According to TASK, Al5Ru3Ti in Imm2, #44 (at 2.5 GPa) has a density of states within about 0.2 eV of the Fermi level of 0.365 states/eV per atom.